RPBE//rev-vdW-DF2 run on the reaction CHCHCHCC* → CCHCHCC* + H* on Mo(111) (remark: not checked against measurements) finished: reaction energy with each species adsorbed separately = 0.04 eV
HSE06-D3(BJ)//r2SCAN+rVV10 run on clean p(2×2)-reconstructed Si0.5Ge0.5(100) surface with asymmetric dimers, reaction Ge2H6 → GeH2(GeH3)* + H*, 1.22 nm² surface unit cell (remark: not checked against measurements; one random arrangement of the alloy) finished: ΔEr for forming the adsorbed products from the non-interacting reactants = -2.26 eV
optB88-vdW//r2SCAN+rVV10 run on bare copper(111), reaction AlMe2(OiPr) → C5H12AlO* + H* (by C-H scission; AlMe2(OiPr) = isopropoxodimethylaluminium), 0.88 nm² surface unit cell (remark: not checked against measurements) finished: ΔEr for forming the adsorbed products from the non-interacting reactants = -0.64 eV
RPBE//rev-vdW-DF2 run on the reaction HCHO* → CH2* + O* on Ru(0001) precovered with 1.9 (EtCp) per nm², 1.59 nm² cell (remark: not checked against measurements) finished: reaction energy with each species adsorbed separately = -0.46 eV
rev-vdW-DF2 run on Al(N(CH3)2)* dissociating to Al* + N(CH3)2* on IrAl(110) terminated by both Al and Ir (remark: this method puts whole depositions too far uphill) finished: reaction energy with each species adsorbed separately = 0.85 eV
RPBE//rev-vdW-DF2 run on the reaction CCN* → CN* + C* on Si-terminated CoSi2(111) (remark: not checked against measurements; the surface itself rearranges) finished: reaction energy with each species adsorbed separately = 0.97 eV
r2SCAN+rVV10//rev-vdW-DF2 run on AlH3F* → AlH3* + F* on W(110) (remark: this method puts whole depositions too far uphill) finished: reaction energy with each species adsorbed separately = 1.00 eV
optB88-vdW//rev-vdW-DF2 run on the reaction CH3N(CH)N* → CH3NN* + CH* on Pt(111) (remark: not checked against measurements) finished: reaction energy with each species adsorbed separately = -0.77 eV
optB88-vdW//rev-vdW-DF2 run on reaction Ti(CH3CH(CH3)O)2* + H* → Ti(CH3CH(CH3)O)* + CH3CH(CH3)OH* on Al-terminated Al3Ti(110) (remark: this method puts whole depositions too far uphill) finished: reaction energy with each species adsorbed separately = 1.74 eV
RPBE//rev-vdW-DF2 run on scission of chemisorbed PH2 into adsorbed PH and adsorbed H on CsCl-type RuSi(110) with Ru/Si termination (remark: not checked against measurements) finished: reaction energy with each species adsorbed separately = 0.41 eV
r2SCAN+rVV10//rev-vdW-DF2 run on the reaction AlH(CH3)2* → Al(CH3)2* + H* on Al-terminated γ-TiAl(110) (remark: this method puts whole depositions too far uphill; the slab's lower magnetic state isn't used) finished: reaction energy with each species adsorbed separately = -0.19 eV
RPBE//rev-vdW-DF2 run on elementary step Me-amd_ads + NH3_ads → HMe-amd_ads + NH2_ads on the (111) facet of Ir, HMe-amd: N,N'-dimethylacetamidine, Me-amd: N,N'-dimethylacetamidinate (remark: not checked against measurements) finished: reaction energy with each species adsorbed separately = 0.88 eV
rev-vdW-DF2 on r2SCAN+rVV10 geometries run on amorphous Si28B24N54C8H10 cell representing SiBCN with 8 at.% H, reaction Si-C + HF → Si-F + H-C of one molecule with one Si-C bond, one bond selected for low ETS, r = 1.98 Å, θ(Si–C–X) = 97°/102°/136°, nearest neighbors of attacked Si: 3 N and 1 C, of leaving C: 1 B and 3 Si (remark: the same calculation in r2SCAN+rVV10 missed its lab check on reaction energies; the glass is a bond-switching model; other bonds change too; this glass's gap and easiest reactions may be those of defects; the molecule splits at another bond first) finished: energy change on reaction, starting from the free gas and the gas-free glass (negative when favoured) = 1.31 eV
r2SCAN on r2SCAN+rVV10 geometries run on organosilicate glass (SiCOH) with two methyl groups to three Si (modelled as Si27C18O45H54), reaction Si-CH3 + CH3OH → Si-OCH3 + CH4 of one molecule with one Si-CH3 bond, mean over 3 typical bonds (remark: the same calculation in r2SCAN+rVV10 missed its lab check on reaction energies; the glass is a bond-switching model) finished: reaction energy E_rxn (w.r.t. the isolated molecule and bare glass, by-product outgassed, negative if downhill) = -1.20 eV
r2SCAN+rVV10 run on hydroxylated monoclinic ZrO2(-111) with 4.5 bridging OH nm⁻², reaction O-H* + MoCl5 → O-MoCl4* + HCl at a full inhibitor layer of aniline (bound by aniline + OH* → C6H6N* + H2O; 2.3 per nm²), 1.33 nm² surface unit cell (remark: not checked against measurements) finished: ΔEr for forming the adsorbed products from the non-interacting reactants = -1.16 eV
r2SCAN+rVV10//rev-vdW-DF2 run on the reaction CO* → C* + O* on Co(0001) (remark: not checked against measurements) finished: reaction energy with each species adsorbed separately = 0.79 eV
optB88-vdW//rev-vdW-DF2 run on the reaction SiF2CH3* → CH3* + SiF2* on Ni-terminated δ-Ni2Si(100) (axes b < a < c) (remark: not checked against measurements) finished: reaction energy with each species adsorbed separately = 0.34 eV
ωB97M-V//r2SCAN+rVV10 run on AlN(0001) slab in which three of every four top aluminum atoms carry NH2 and the fourth carries NH3, reaction N-H* + Hf(NMe2)4 → N-Hf(NMe2)3* + HNMe2 (Hf(NMe2)4 = tetrakis(dimethylamido)hafnium), 1.00 nm² surface unit cell (remark: not checked against measurements; includes a surface proton's move; the gaseous product is hardly bound there; the polar slab has an unscreened field) finished: ΔEr for forming the adsorbed products from the non-interacting reactants = -0.28 eV
rev-vdW-DF2//r2SCAN+rVV10 run on clean GaAs(001) β2(2×4), reaction GaCl3(g) → GaCl2* + Cl* (dissociative adsorption; GaCl2 goes to the Ga atom and Cl to the As atom) at a threefold atom at the trench's edge and the dimer atom that it bears (bare Ga and bare As), surface cell area 2.55 nm² (remark: not checked against measurements; one fragment hasn't reached its own site; other bonds change too) finished: E(product) − E(separated reactants) = 0.02 eV
optB88-vdW//r2SCAN+rVV10 run on amorphous SiO2 with 4.1 OH per nm², reaction [C4H12NSi]* + Ru(dmbd)(CO)3 → [C4H12NSi]Ru(dmbd)(CO)2* + CO (Ru(dmbd)(CO)3 = tricarbonyl(2,3-dimethylbutadiene)ruthenium) at a full inhibitor layer of bis(dimethylamino)dimethylsilane (bound by SiMe2(NMe2)2 + H* → SiC4H12N* + C2H7N; 2.1 per nm²), 1.45 nm² cell (remark: not checked against measurements; one patch of a glass that a learned potential made; the slab has a lower form) finished: ΔEr for forming the adsorbed products from the non-interacting reactants = 0.27 eV, E(separated products) − E(separated reactants) = 0.52 eV
r2SCAN+rVV10//rev-vdW-DF2 run on Ni(CH3NC(CH3)NCH2)* dissociating to Ni* + CH3NC(CH3)NCH2* on NiSi(111) terminated by both Ni and Si (remark: this method puts whole depositions too far uphill) finished: reaction energy with each species adsorbed separately = 0.24 eV
r2SCAN+rVV10 run on pristine (100) surface of TiN, reaction MoCl5 → MoCl4* + Cl* at a full inhibitor layer of butanal (bound by butanal → C4H7O* + ½ H2; 5.6 per nm²), less one molecule per cell,, 1.78 nm² surface unit cell (remark: not checked against measurements; a product has no bond to the surface, and might desorb; its electronic state is in doubt) finished: ΔEr for forming the adsorbed products from the non-interacting reactants = -2.27 eV
rev-vdW-DF2 run on bond scission step NHN* → NH* + N* on the Mo/N-terminated (001) facet of β-Mo2N (remark: not checked against measurements) finished: reaction energy with each species adsorbed separately = -1.35 eV
HSE06-D3(BJ)//r2SCAN+rVV10 run on H-passivated Si(100)-2×1 with each dimer atom bonded to one H, reaction HfCp2Me2 → Hf(C5H5)2Me* + Me* (opening one of the surface's Si-Si bonds; HfCp2Me2 = bis(cyclopentadienyl)dimethylhafnium), 1.18 nm² surface unit cell (remark: not checked against measurements) finished: ΔEr for forming the adsorbed products from the non-interacting reactants = -0.75 eV
RPBE//rev-vdW-DF2 run on surface reaction SiH4* + Br* → SiH3* + HBr* on the Si-terminated NbSi2(10-12) surface (remark: not checked against measurements) finished: reaction energy with each species adsorbed separately = 0.99 eV
HSE06-D3(BJ)//r2SCAN+rVV10 run on a-Al2O3 with an OH site density of 7.2 sites/nm², reaction HfI4 → HfI3* + I*, 1.11 nm² surface unit cell (remark: not checked against measurements; one patch of a glass that a learned potential made; other bonds change too; the slab has a lower form) finished: ΔEr for forming the adsorbed products from the non-interacting reactants = -2.69 eV
rev-vdW-DF2 on r2SCAN+rVV10 geometries run on non-crystalline Si2N2O, reaction Si-N + HF → Si-F + H-N of one molecule with one Si-N bond, one representative 1.75 Å bond, attacked Si coordinated by 2 O and 2 N, leaving N by 3 Si at 131° and 132° to that bond (remark: the same calculation in r2SCAN+rVV10 missed its lab check on reaction energies; a learned potential made the glass) finished: energy change on reaction, starting from the free gas and the gas-free glass (negative when favoured) = 0.08 eV
HSE06-D3(BJ)//r2SCAN+rVV10 run on hydroxylated β-Ga2O3(010) with 5.8 terminal and 5.8 bridging OH/nm², reaction O-H* + O-Sn(NMe2)3* → (O)2Sn(NMe2)2* + HNMe2 (later ligand exchange; following O-H* + Sn(NMe2)4 → O-Sn(NMe2)3* + HNMe2; the grafted Sn is bonded to one O and one OH of the surface), surface cell area 1.37 nm² (remark: not checked against measurements; the initial surface has a lower form) finished: reaction energy to the separated products = 0.84 eV, reaction energy including product desorption, at the best site found = -0.10 eV, energy change of reaction up to the adsorbed products = -0.67 eV
r2SCAN+rVV10//rev-vdW-DF2 run on reaction Rh(EtCp)(CO)* → Rh(CO)* + (EtCp)* on Rh(111) (remark: this method puts whole depositions too far uphill; the slab's lower magnetic state isn't used) finished: reaction energy with each species adsorbed separately = -0.14 eV
ωB97M-V//r2SCAN+rVV10 run on a-HfO2 with an OH site density of 6.7 sites/nm², reaction HfCp(NMe2)3 → HfCp(NMe2)3* (between the inhibitors; HfCp(NMe2)3 = (cyclopentadienyl)tris(dimethylamido)hafnium) at a full inhibitor layer of 1,3-dimethylimidazol-2-ylidene (bound by IMe + H* → C5H9N2*; 0.8 per nm²), 1.19 nm² surface unit cell (remark: not checked against measurements; one patch of a glass that a learned potential made) finished: ΔEr for forming the adsorbed products from the non-interacting reactants = -2.11 eV
r2SCAN+rVV10//rev-vdW-DF2 run on dissociation of adsorbed SiCl2I into SiCl2* and I* on Si-terminated TaSi2(10-12) (remark: not checked against measurements; the surface itself rearranges) finished: reaction energy with each species adsorbed separately = -0.45 eV
r2SCAN+rVV10 run on H-passivated Ge(001)-(2×1) with −1.5% biaxial in-plane strain, reaction H* + H* → H2(g) (recombinative desorption) with one atom from each of two neighbouring top atoms that aren't dimerised (GeH-H and GeH-H), surface cell area 2.48 nm² (remark: not checked against measurements) finished: reaction energy to the separated products = -0.04 eV, energy change of reaction up to the adsorbed products = -0.05 eV, E_des of the gaseous product = 0.01 eV